Computed values

low-density amorphous InGaZnO4 (4.75 g/cm³), O atom (bonded to 4 Zn; 2.87 Å from the defect) at an O vacancy (charge +2; the missing O was bonded to 2 In and 1 Zn; nearest metals Zn at 2.4 Å, Zn at 2.8 Å, In at 2.9 Å, Ga at 3.9 Å and Zn at 4.0 Å) by LAK on r2SCAN geometries (remark: such values missed their lab check; a learned potential made the glass; includes a lasting rearrangement of the glass; the sign means little, as η is near 1) -> ¹⁷O C_Q 1.98 MHz